Calculations on the reaction Ti(NMe2)4 → Ti(NMe2)3* + NMe2* (dissociative adsorption) on clean (111) surface of Pt (in-plane supercell area 1.07 nm²) with r²SCAN+rVV10 (remark: its electronic state is in doubt; other bonds change too; the saddle covers only a later part of the step) yield a R(Ti-N) in the transition-state geometry, bond broken of 2.71 Å and a lower-bound estimate of the transition structure's imaginary frequency of 48 1/cm.
Calculations on the etch step (*O)SiF3 + HF(g) + NH3(g) → *OH + NH3(g) + SiF4(g) (HF breaking the last Si-O back bond, with NH3 as the proton's relay; once the site has reacted with 1 HF) on hydroxylated low-quartz SiO2(0001) with 9.7 geminal Si-OH per nm² (1.44 nm² slab cell) with ωB97M-V//r²SCAN+rVV10 with a CCSD(T) cluster correction (remark: r2SCAN+rVV10 missed its lab check on barriers; a barrierless path may exist; a lower path may exist) yield an E_a from an intermediate of 1.19 eV, an E_TS relative to the separated reactants of -0.35 eV, an energy barrier of the back reaction from the adsorbed products of 0.91 eV and an overall activation barrier including product desorption (maximum energy increase from any state to a subsequent one) of 1.31 eV.
Calculations on an O atom (bonded to 1 In and 3 Ga; 2.65 Å from the defect) at an O vacancy holding one H (charge -1; as H on metal; the missing O was bonded to 3 In and 1 Ga; nearest metals Ga at 1.9 Å, In at 2.4 Å, In at 2.6 Å, In at 2.7 Å and In at 3.1 Å) in a-InGaO (In:Ga = 1:1) with r2SCAN (remark: not checked against measurements; a learned potential made the glass; it may ionize in a larger cell; metals trap two of the electrons, and in HSE06 such forms are almost never as stable as charge +1; includes a lasting rearrangement of the glass; without the cell's charged background, about 0.2 eV higher per unit of positive charge; with the core hole its sign may differ) yield an O 1s binding energy shift without final-state effects, relative to the O average in the defect-free film of 0.47 eV and an initial-state O 1s core-level binding energy shift relative to the same atom in the defect-free structure of 0.04 eV.
With harmonic transition-state theory on rev-vdW-DF2, we obtain for the reaction Ru(acac)2(CO)2* → Ru(CH3C(O)CHC(CH2)O)(acac)(CO)2* + H* on Ru(10-15) precovered with 5.9 CO per nm² (1.69 nm² cell, acac: acetylacetonate) (remark: this method missed its lab check on clean surfaces' barriers; may be too fast, as any rise to the separated fragments isn't counted) a log10(k_1/s⁻¹), forward step, T = 200 °C of 5.8, a log10(k_1/s⁻¹), forward step, T = 300 °C of 6.9 and a log10(k_1/s⁻¹), forward step, T = 400 °C of 7.7.